When chalcopyrite ZnSnAs2 (I-42d) is calculated with LDA, the formation enthalpy is -0.15 eV per atom. As measured, it has a formation enthalpy of -58.6 kJ/mol.

We ran BEEF-vdW on Y3Ru2In (P4/mmm, #123) (remark: without LO-TO splitting) and found that its maximum zone-center phonon frequency (no LO-TO splitting) is 208 cm^-1.

When Al2In2P2AsSb (P1) is calculated with PET-OMat-S (machine-learned potential), the G_Hill is 31.95 GPa, the polycrystalline Young's modulus (Hill) is 81.08 GPa, the maximum zone-centre vibrational frequency of the computational cell is 409.1 cm^-1, the ΔH_mix relative to In4P2AsSb (I-4) and Al4P2AsSb (I-4) is -0.390 meV per atom, the Poisson's ratio (Voigt–Reuss–Hill average) is 0.269 and the empirical Vickers hardness estimate is 4.825 GPa.

We ran GGA-PBEsol on In2GaAl3As4Sb2 (Cm) and found that its formation enthalpy is -0.20 eV per atom.